Ru(0001) (clean surface), reaction [C2H5S]* + Hf(NMe2)4 → NMe2* + [C2H5S]Hf(NMe2)3 (Hf(NMe2)4 = tetrakis(dimethylamido)hafnium) at a full inhibitor layer of diethyl disulfide (bound by Et2S2 → 2 C2H5S*; 2.5 per nm²), less one molecule per cell,, 1.57 nm² cell; r2SCAN+rVV10 (remark: an unconfirmed saddle); Bader charge of the reacting Ru atom at the transition state: 0.16 e; Bader charge of the reacting S atom at the transition state: -0.56 e; Bader charge of the reacting Hf atom at the transition state: 2.35 e; Bader charge of the reacting N atom at the transition state: -1.13 e